DFT results

amorphous In-Ga-Zn oxide (In:Ga:Zn = 3:2:1), O atom (bonded to 2 In and 2 Ga; 2.80 Å from the defect) at interstitial H (charge -1; as a hydroxyl; nearest metals Ga at 2.5 Å, Ga at 2.6 Å, Ga at 2.6 Å, In at 2.8 Å and In at 2.8 Å)
functional: r2SCAN meta-GGA
remark: such values missed their lab check; a learned potential made the glass; it may ionize in a larger cell; metals trap two of the electrons, and in HSE06 such forms are almost never as stable as charge +1; includes a lasting rearrangement of the glass
quadrupole coupling C_Q of ¹⁷O: -2.29 MHz
field-gradient asymmetry η: 0.26

Ta4N3 in I4/mmm, #139, Zn-on-Ta substitution, vacancy-ordered rock-salt structure, the lowest of the inequivalent sites
functional: PBEsol on r2SCAN geometries
remark: not checked against measurements
solution energy (against bulk Zn and bulk Ta): 2.02 eV

nickel monoaluminide in Pm-3m, #221, atomic N adsorbate on the (110)-oriented surface, unreconstructed, with the step along [1-11], on the vicinal (5 4 -1) surface with terraces 10.5 Å wide, one N per 9.9 Å of step
functional: RPBE on rescaled PBEsol geometries
remark: the same calculation in r2SCAN+rVV10 missed its lab check
binding energy to the step (from its best terrace site to its best step site, positive if it gathers at steps): 0.27 eV
change in the step energy per length (on moving the N from the terrace to the step): -27 meV/Å
log10 of the ratio of its best step site's occupancy to its best terrace site's (dilute Boltzmann estimate at 25 °C): 4.6
log10 of the ratio of its best step site's occupancy to its best terrace site's (dilute Boltzmann estimate at 200 °C): 2.9
log10 of the ratio of its best step site's occupancy to its best terrace site's (dilute Boltzmann estimate at 400 °C): 2.0

hydroxylated h-La2O3(0001) slab carrying 10.0 OH groups per nm², band of the O-H stretch of weakly hydrogen-bonded OH bonded to Hf and two La (one mode per cell) at the reacting site after the step O-H* + O-HfCl3* → (O)2HfCl2* + HCl (earlier: HfCl4 binds at O-H and loses Cl as HCl), 1.2 nm² cell
functional: r2SCAN+rVV10
remark: one of several forms of this termination; the product may have lower forms
mean length of the stretching bonds: 0.968 Å
Cartesian force constant between the bond's two atoms (along the bond): 46.9 eV/Å²
hydrogen-bond length from H to O: 2.29 Å

SiH(NMe2)3 adsorbed on Si(100)-(2×1), with one F on each dimer atom, coverage 0.85 per nm², intact
functional: HSE06-D3//r2SCAN+rVV10
remark: not checked against measurements
adsorption energy (negative if bound): -0.54 eV

amorphous oxide of Ga and Zn in the atomic ratio 1:2, O atom (bonded to 1 Ga and 2 Zn; 2.64 Å from the defect) at an O vacancy holding one H (charge +1; as H on metal; the missing O was bonded to 1 Ga and 2 Zn; nearest metals Ga at 1.7 Å, Zn at 2.0 Å, Zn at 2.1 Å, Ga at 3.0 Å and Zn at 3.4 Å)
functional: r2SCAN meta-GGA
remark: not checked against measurements; a learned potential made the glass; without the cell's charged background, about 0.2 eV higher per unit of positive charge; with the core hole its sign may differ
initial-state O 1s binding-energy shift (relative to its element's mean in the defect-free film): -0.52 eV
initial-state O 1s binding-energy shift (relative to the same atom without the defect): 0.28 eV

O vacancy near the Al2O3/As-terminated GaAs(001) interface, 5.9 Å into the amorphous Al2O3 from interface 1, the upper As-terminated (001) face of GaAs against Al2O3, total charge +1, reaction: H in the O vacancy → the vacancy + H on a nearby anion
functional: r2SCAN + transition-state theory with a kT/h prefactor
remark: one path at one site in one model; may include a change elsewhere in the stack; the products have a lower arrangement; not checked against measurements
log10 of the zero-point-corrected reverse rate per second (at 125 °C): 4.7
log10 of the zero-point-corrected reverse rate per second (at 400 °C): 8.3

3C-SiC in F-43m, Li on C's site, charge +1, 2 unpaired electrons, Li relaxed off the site, like an interstitial beside a vacancy, no free-carrier scattering, 1e20 defects/cm³
functional: HSE06 (partly with r2SCAN force constants) + T-matrix and Boltzmann transport
remark: the same calculation in r2SCAN missed its lab check on dopants that give free carriers; the defect's scattering is probably a little low; leaves out scattering by the defect's spin or reorientation; from a small supercell, whose images affect the defect strongly; rough, as a distortion around the defect is nearly unstable
mean phonon-defect scattering rate from the force-constant change alone (2 THz): 1100 ns⁻¹
mean phonon-defect scattering rate from the force-constant change alone (3 THz): 71 ns⁻¹
mean phonon-defect scattering rate from the force-constant change alone (4 THz): 230 ns⁻¹
mean phonon-defect scattering rate from the force-constant change alone (6 THz): 190 ns⁻¹
mean phonon-defect scattering rate from the force-constant change alone (8 THz): 160 ns⁻¹
mean phonon-defect scattering rate from the force-constant change alone (12 THz): 150 ns⁻¹

amorphous In-Ga oxide (In:Ga = 1:1), H on metal at an O vacancy holding two H (charge +2)
functional: HSE06 on r2SCAN geometries
remark: such values missed their lab check, which had only other elements; a learned potential made the glass; some sites aren't minima in HSE06
size of the quadrupole coupling C_Q of ²H (mean over 8 sites): 0.074 MHz
size of the quadrupole coupling C_Q of ²H (lowest of 8 sites): 0.062 MHz
size of the quadrupole coupling C_Q of ²H (highest of 8 sites): 0.086 MHz
scatter (1σ) of the size of the quadrupole coupling C_Q of ²H (over 8 sites): 0.009 MHz

the reaction NbI5* → NbI4* + I* on Si-terminated NbSi2(10-12) precovered with 7.8 Cl per nm², 1.53 nm² cell
functional: harmonic transition-state theory on rev-vdW-DF2
remark: this method missed its lab check on clean surfaces' barriers; the layer has a lower arrangement that the search missed; the surface itself rearranges; counts from the reactant's rearranged layer; the top may be too high, as its layer is in a higher form than the reactant's; any barrier to entering the layer is left out; no saddle, as the path falls straight to the products; may be too fast, as any rise to the separated fragments isn't counted
log10 of the reaction probability per collision from the gas (300 °C, if the layer doesn't block it): -1.5

amorphous-phase Ga2O3, O atom (neighbours Ga at 1.86 Å (which has 5 O), Ga at 1.92 Å (6 O), Ga at 1.95 Å (5 O)), defect-free, quenched sample 7, 1 eV broadening, energy scale calibrated to ZnO's measured peak
functional: r2SCAN with half a core hole
remark: not checked against measurements; a learned potential made the glass
peak cross-section of the O K-edge absorption (1st of 4 peaks): 1.02 Mb
peak cross-section of the O K-edge absorption (2nd of 4 peaks): 0.88 Mb
peak cross-section of the O K-edge absorption (3rd of 4 peaks): 1.08 Mb
peak cross-section of the O K-edge absorption (4th of 4 peaks): 0.48 Mb

CH3C(CH2)N_ad → CH3CN_ad + CH2_ad on Co-precovered CoSi2(111) (Si-term., 2.7 Co_ad/nm²), 1.12 nm² cell
functional: optB88-vdW//rev-vdW-DF2
remark: not checked against measurements
reaction energy (each species adsorbed separately): 0.62 eV